{"formula": "HfTaSnSe6", "sg": "#156", "case": "vanadium-on-Ta substitution, 1 out of 4", "xc": "rev-vdW-DF2", "cell spin magnetic moment [μ_B]": 2.657, "maximum local spin moment [μ_B]": 1.902}